First-principles data

formula & space group & theory & net spin moment [μB per atom] \\
\hline
AgBiCuF6 & C2/c & r²SCAN & 0.0 \\
Rb₄PuO₅ & #79 & r²SCAN & 0.0 \\